Calculated properties

With PBEsol, we obtain for Pb_Mg (13-fold site) in Mg2Hf2Pt3 (space group R3m, no. 160) (1-in-8 replacement) a substitution energy of 1.5 eV.

Calculations on a neutral Bi-on-Au antisite (site 2 of 4) in Au8Cu4Bi (space group C2/m) (26-atom cell, from the pure elements) with SG4 (remark: doubtful: it includes the strain energy of another functional's geometry) yield a formation energy of -0.1 eV.

With r2SCAN, we obtain for neutral Ir_Ta in TaIrRh (space group P63/mmc, no. 194) (36-atom simulation cell) a mean outward shift of the defect site's first shell of neighbours of 0.005 Å and a largest shift of a host atom of 0.064 Å.

Calculations on neutral V_Hf in HfRu2In (space group P4/mmm, no. 123) (32-atom simulation cell) with r2SCAN yield a density of states within about 0.4 eV of the Fermi level of 0.799 states/eV per atom.

With OFR2, we obtain for a V2Ru2Ga(110) slab (space group Cmcm, no. 63) (d_slab = 11.9 Å) (remark: doubtful: it includes the strain energy of another functional's geometry) a surface energy of 2.9 J/m².

Calculations on neutral Te_Pb (site 2 of 4) in Pb7SeTe6 (space group I4/mmm, no. 139) (28-atom simulation cell) with LDA yield a computed gap between filled and empty levels of 0.000 eV.

With HSE06, we obtain for Bi_Ti in orthorhombic LaTiO3 (1-in-8 replacement) (remark: doubtful: it includes the strain energy of another functional's geometry) a substitution energy of 7.0 eV.

Calculations on Cu substituting for Ir in Sr2Ca6Ir (space group Fm-3m) (1 in 4) with optB88-vdW (remark: doubtful: it includes the strain energy of another functional's geometry) yield a substitution energy of 1.1 eV.

With HSE06, we obtain for Ti2Ir13Rh (space group P42/mcm) (middle pair) (remark: doubtful: it includes the strain energy of another functional's geometry) an interaction energy of the pair (negative for attraction) of 0.030 eV.

With r2SCAN, we obtain for an orthorhombic AgInSe2(010) slab (d_slab = 12.8 Å) a surface energy of 0.3 J/m².

Calculations on Ni_Sn in A15 Nb3Sn (space group Pm-3n, no. 223) (1-in-8 replacement) with LDA yield a density of states within about 0.4 eV of the Fermi level of 1.179 states/eV per atom.

With SevenNet-0 (machine-learned potential), we obtain for Au4Cu2ZrPbTe8 (space group Amm2, no. 38) a formation energy of -0.2 eV per atom.